Formula  Symmetry  System  Method  Result
Mg5SiSb2  R-3m  temperature: 300, bands: hse06, carriers: electrons, doping: 19  AMSET without the carriers' screening of phonons (r²SCAN's bands fitted to HSE06's, with spin-orbit coupling)  AMSET electron drift mobility at T = 300 K 284 cm² V⁻¹ s⁻¹; electron drift mobility along the second-best axis at T = 300 K from AMSET 300 cm² V⁻¹ s⁻¹; Fröhlich scattering fraction for electrons in the impurity-free crystal at 300 K 96 %; polar optical phonon scattering rate of electrons in the pure crystal at 300 K 28.5 per ps; electron mobility at n = 10¹⁹ cm⁻³ and 300 K (AMSET) 190 cm² V⁻¹ s⁻¹; n-type electrical conductivity from AMSET at a carrier density of 10¹⁹ cm⁻³ and T = 300 K 304 S/cm
AgAlHg2Te4  Pc, monoclinic  temperature: 300, bands: hse06, carriers: electrons, doping: 19  AMSET without the carriers' screening of phonons (r²SCAN's bands fitted to HSE06's, with spin-orbit coupling)  AMSET electron drift mobility at T = 300 K 591 cm² V⁻¹ s⁻¹; electron drift mobility along the second-best axis at T = 300 K from AMSET 595 cm² V⁻¹ s⁻¹; Fröhlich scattering fraction for electrons in the impurity-free crystal at 300 K 98 %; polar optical phonon scattering rate of electrons in the pure crystal at 300 K 33.6 per ps; electron mobility at n = 10¹⁹ cm⁻³ and 300 K (AMSET) 362 cm² V⁻¹ s⁻¹; n-type electrical conductivity from AMSET at a carrier density of 10¹⁹ cm⁻³ and T = 300 K 580 S/cm
AlFeIrTi  F-43m, cubic  temperature: 300, bands: hse06, carriers: electrons, doping: 19  AMSET without the carriers' screening of phonons (r²SCAN's bands fitted to HSE06's, with spin-orbit coupling)  AMSET electron drift mobility at T = 300 K 181 cm² V⁻¹ s⁻¹; electron drift mobility along the second-best axis at T = 300 K from AMSET 181 cm² V⁻¹ s⁻¹; Fröhlich scattering fraction for electrons in the impurity-free crystal at 300 K 92 %; polar optical phonon scattering rate of electrons in the pure crystal at 300 K 10.7 per ps; electron mobility at n = 10¹⁹ cm⁻³ and 300 K (AMSET) 114 cm² V⁻¹ s⁻¹; n-type electrical conductivity from AMSET at a carrier density of 10¹⁹ cm⁻³ and T = 300 K 183 S/cm
Cu9Sc5Se12  Cm, monoclinic  temperature: 300, bands: hse06, carriers: electrons, doping: 19  AMSET without the carriers' screening of phonons (r²SCAN's bands fitted to HSE06's, with spin-orbit coupling)  AMSET electron drift mobility at T = 300 K 35 cm² V⁻¹ s⁻¹; electron drift mobility along the second-best axis at T = 300 K from AMSET 42 cm² V⁻¹ s⁻¹; Fröhlich scattering fraction for electrons in the impurity-free crystal at 300 K 94 %; polar optical phonon scattering rate of electrons in the pure crystal at 300 K 59.4 per ps; electron mobility at n = 10¹⁹ cm⁻³ and 300 K (AMSET) 26 cm² V⁻¹ s⁻¹; n-type electrical conductivity from AMSET at a carrier density of 10¹⁹ cm⁻³ and T = 300 K 42 S/cm
GeKSb  R-3m, rhombohedral  -  AMSET without the carriers' screening of phonons (r²SCAN's bands fitted to HSE06's, with spin-orbit coupling)  AMSET electron drift mobility at T = 300 K 304 cm² V⁻¹ s⁻¹; maximum n-type power factor at 300 K (AMSET) 38.9 μW/(cm K²); Seebeck coefficient calculated with AMSET at 300 K and an electron concentration of 10¹⁹ cm⁻³ -300 uV/K; peak n-type ZT at 300 K with an assumed lattice thermal conductivity 0.75; electron drift mobility along the second-best axis at T = 300 K from AMSET 396 cm² V⁻¹ s⁻¹; polar optical phonon scattering rate of electrons in the pure crystal at 300 K 19.9 per ps
GaInO6SnZn  R3, rhombohedral  temperature: 300, bands: hse06, carriers: electrons, doping: 19  AMSET (r²SCAN's bands fitted to HSE06's, with spin-orbit coupling)  AMSET electron drift mobility at T = 300 K 286 cm² V⁻¹ s⁻¹; electron drift mobility along the second-best axis at T = 300 K from AMSET 288 cm² V⁻¹ s⁻¹; Fröhlich scattering fraction for electrons in the impurity-free crystal at 300 K 95 %; polar optical phonon scattering rate of electrons in the pure crystal at 300 K 25.0 per ps; electron mobility at n = 10¹⁹ cm⁻³ and 300 K (AMSET) 204 cm² V⁻¹ s⁻¹; n-type electrical conductivity from AMSET at a carrier density of 10¹⁹ cm⁻³ and T = 300 K 326 S/cm
Zn4SiO6  I-42d  temperature: 300, bands: hse06, carriers: electrons, doping: 19  AMSET (r²SCAN's bands fitted to HSE06's, without spin-orbit coupling)  AMSET electron drift mobility at T = 300 K 98 cm² V⁻¹ s⁻¹; electron drift mobility along the second-best axis at T = 300 K from AMSET 101 cm² V⁻¹ s⁻¹; Fröhlich scattering fraction for electrons in the impurity-free crystal at 300 K 81 %; polar optical phonon scattering rate of electrons in the pure crystal at 300 K 41.3 per ps; electron mobility at n = 10¹⁹ cm⁻³ and 300 K (AMSET) 83 cm² V⁻¹ s⁻¹; n-type electrical conductivity from AMSET at a carrier density of 10¹⁹ cm⁻³ and T = 300 K 133 S/cm
Mg3CdSb4  P21  temperature: 300, bands: hse06, carriers: electrons, doping: 19  AMSET without the carriers' screening of phonons (r²SCAN's bands fitted to HSE06's, without spin-orbit coupling)  AMSET electron drift mobility at T = 300 K 224 cm² V⁻¹ s⁻¹; electron drift mobility along the second-best axis at T = 300 K from AMSET 236 cm² V⁻¹ s⁻¹; Fröhlich scattering fraction for electrons in the impurity-free crystal at 300 K 98 %; polar optical phonon scattering rate of electrons in the pure crystal at 300 K 27.4 per ps; electron mobility at n = 10¹⁹ cm⁻³ and 300 K (AMSET) 168 cm² V⁻¹ s⁻¹; n-type electrical conductivity from AMSET at a carrier density of 10¹⁹ cm⁻³ and T = 300 K 269 S/cm